With WC, we obtain for GeO$_{4}$Ti [P6$_{3}$mc] (remark: doubtful: the cell and its end members may not have kept one structure) a mixing energy relative to TiO$_{2}$ and GeO$_{2}$ in the P63/mmc structure of -77.57 meV/atom.